Simulation summary

B interstitial near the Si₄O₅N₂–Si(001) interface (0.5 Å into the amorphous Si4O5N2 from interface 2, bonded to 1 O + 2 Si at charge +1, bonded to 1 N + 1 O + 1 Si at charge -1) was studied in r2SCAN (remark: one site in one model; a metastable level in HSE06; includes a wider rearrangement of the stack; the same calculation in HSE06 missed its lab check), where its thermodynamic transition level ε(0/-1) relative to the Si valence band maximum equals 0.72 eV.

Within HSE06-D3(BJ)//r2SCAN+rVV10 with a CCSD(T) cluster correction, the reaction O-GaMe2* + MeNH2 → O-GaMe(NHMe)* + CH4 (co-reactant's ligand exchange; following O-H* + GaMe3 → O-GaMe2* + CH4; the grafted Ga is bonded to one O and one OH of the surface) on SiO₂(101) (α-cristobalite, 4.9 single silanols/nm²) (1.63 nm² cell) (remark: not checked against measurements) is found to have a ΔE_rxn (separated reactants → separated products) of -0.33 eV, a ΔE (separated reactants → adsorbed products, before desorption) of -0.45 eV and an energy cost of releasing the product molecule from the surface into the gas phase of 0.12 eV.

The band of the bend of SiH bonded to three Si (4 modes per cell) beside the reacting site before the step SiH3CH3(g) → SiH3* + CH3* (at two bonded surface atoms (bare Si and bare Si)) on (110)-oriented silicon with hydrogen surface termination outside the reaction site (1.3 nm² cell) was studied in r2SCAN+rVV10, where its harmonic wave number of the lowest-energy mode in the band equals 589 cm^-1 and its highest harmonic normal-mode frequency within the band equals 649 cm^-1.

Within harmonic transition-state theory on RPBE//rev-vdW-DF2, the decomposition of Si₃H₈* to SiH₃SiH₂SiH₂* + H* over silicon-terminated NbSi₂(101̄2) with preadsorbed fluorine (16.3 atoms/nm²) (1.53 nm² cell) (remark: the layer has a lower arrangement that the search missed; the barrier may be far too high, as the path may not begin at the reactant's lowest pose; the surface itself rearranges; counts from the reactant's rearranged layer; the top may be too high, as its layer is in a higher form than the reactant's; may include a further rebuilding of the surface) is found to have a log10 of the reactive sticking coefficient at 300 °C, neglecting site blocking by the layer of -31.4.

Within r2SCAN, the point defect Ge_Zn in zinc selenide (charge 0) (remark: such values missed their lab check, which had only other elements) is found to have an initial-state Se 3d core-level binding-energy shift relative to the perfect crystal, averaged over 4 atoms 2.7 Å from the defect center of -0.10 eV, an initial-state Zn 2p core-level binding-energy shift relative to the perfect crystal, averaged over 11 atoms 4.1 Å from the defect center of 0.01 eV and an initial-state Se 3d core-level binding-energy shift relative to the perfect crystal, averaged over 4 atoms 4.7 Å from the defect center of 0.02 eV.

Within ωB97M-V/C-PCM//B3LYP-D4, the breaking of the Si-Ge bond in a cluster model of SiGe, Si(GeH₃)(OH)F-GeH₃, on reaction with OH⁻ in the aqueous phase (3 further explicit waters, etchant at 1 mol/L, associative path) (remark: this method missed its lab check) is found to have a free energy of the pre-reaction complex with respect to the isolated reactants at 25 °C of -29.6 kJ/mol, a ΔG‡(TS1) relative to separated reactants (Si–O formation + 2 H transfers, 25 °C) of 11.5 kJ/mol, a free-energy difference at 25 °C (first intermediate, an adduct, minus separated reactants) of -33.4 kJ/mol, a ΔG of TS2 vs. separated reactants (Si–Ge cleavage, 25 °C) of -33.6 kJ/mol, a free energy of intermediate 2, with the bond cleaved and a new group on the centre, relative to the isolated reactants at 25 °C of -58.0 kJ/mol and a ΔG‡ for H transfer via TS3 measured from the separated reactants at 25 °C of -50.3 kJ/mol.

A Hf atom (bonded to 5 O at 2.02 to 2.19 Å, 1 F at 2.24 Å and 1 N at 2.70 Å; bonded to the added F; 2.7 Å into the amorphous HfO2 from the electrode's outer plane) at interstitial F (1.7 Å into the amorphous HfO2 from the electrode's outer plane) in a stack of amorphous HfO2 between TiN(001) electrodes was studied in r2SCAN (remark: one small model of the interface; the stack has a lower, rebuilt form; includes a wider rearrangement of the stack; atoms move off their sites), where its Bader partial charge q of hafnium (ground state) equals 2.73 e and its change in the atom's electron count on creating its core hole, for bands within about 1 eV of the Fermi level equals 0.54.

An I atom (bonded to Hf, and to Ni and Si of the surface) of intact adsorbed HfI4 on bare (010) surface of NiSi (space group Pnma, b < a and b < c) (coverage 0.89 per nm²) was studied in PBEsol ΔSCF on r2SCAN+rVV10 geometries (remark: not checked against measurements; the thin slab distorts; the surface is metastable, as it has a lower form; partly dissociated, with a bond stretched by over 18%; at best metastable, as a reacted form is lower), where its I 3d5/2 BE shift (after adding the work function of the surface without adsorbates, reference: I attached to Hf in HfI₄ vapor) equals -2.22 eV.